crystal & case & functional & remark & lowest eigenvalue of the elastic dipole tensor in charge state 0 (positive for lattice expansion) [eV] & intermediate principal elastic dipole component, charge 0 (sign convention: positive = expansive) [eV] & maximum eigenvalue of the elastic dipole tensor Pij for q = 0 (positive = expansive) [eV] \\
\hline
corundum (Al2O3) & Re-on-Al substitution, ground-state structure at each charge state q & DD-r2SCAN & the supercell may bias an open shell's anisotropy; not checked against measurements & 13.0 & 15.4 & 16.5 \\